DFT results

1. Si vacancy near the interface of SiO$_{2}$ on the (11$\bar{2}$0) face of 4H-SiC, 5.3 Å past interface 1 into 4H-SiC, position bonded to 4 carbon atoms: r2SCAN (remark: one site in one model; the same calculation in HSE06 missed its lab check) transition level above valence band of 4H-SiC (-1/-2) 2.00 eV, transition level above valence band of 4H-SiC (-2/-3) 2.39 eV